Computed values

According to DFT-PBE, a neutral scandium vacancy defect in a sheet of GaScS₃ (35-atom supercell) (remark: doubtful: the moment doesn't fit the electron count, so bands are partly filled on this k-mesh) has a total magnetization of the cell of 2.556 Bohr magnetons and a max. atomic spin moment ms of 0.359 Bohr magnetons.
At the rSCAN level, the (010) surface of SnSi2N4 (P21/m) (7.6 Å film) shows an ionisation energy of 5.83 eV.